First-principles data

amorphous Ga2O3, Ga atom (neighbours O at 1.85, 1.88, 1.90 and 1.97 Å; nearest metal Ga at 2.71 Å; 1.87 Å from the defect) at an O vacancy (charge +1; the missing O was bonded to 3 Ga; nearest metals Ga at 1.8 Å, Ga at 1.9 Å, Ga at 2.6 Å, Ga at 3.1 Å and Ga at 3.5 Å); r²SCAN (remark: not checked against measurements; a learned potential made the glass; this method's Ga and In couplings were 30 to 70% too small in two measured radicals; the isotropic part lacks core polarization; this form is never the stable one in HSE06); A_iso(⁶⁹Ga) 353 MHz; smallest-magnitude principal value of the ⁶⁹Ga hyperfine tensor 331 MHz; intermediate-magnitude principal value of the ⁶⁹Ga hyperfine tensor 334 MHz; largest-magnitude principal component of the gallium-69 hyperfine interaction 393 MHz
amorphous InGaZnO4, Ga atom (neighbours O at 1.84, 1.85, 1.86 and 1.88 Å; nearest metal Zn at 3.12 Å; 4.6 Å from the defect) at an O vacancy (charge +1; the missing O was bonded to 1 In and 3 Zn; nearest metals Zn at 1.9 Å, Zn at 2.0 Å, In at 2.2 Å, Zn at 2.4 Å and Ga at 3.4 Å); HSE06 on r2SCAN geometries (remark: not checked against measurements; a learned potential made the glass; it may ionize in a larger cell; this method's Ga and In couplings were 30 to 70% too small in two measured radicals; the isotropic part lacks core polarization; this form is never the stable one in HSE06); A_iso(⁶⁹Ga) 129 MHz; smallest-magnitude principal value of the ⁶⁹Ga hyperfine tensor 126 MHz; intermediate-magnitude principal value of the ⁶⁹Ga hyperfine tensor 127 MHz; largest-magnitude principal component of the gallium-69 hyperfine interaction 135 MHz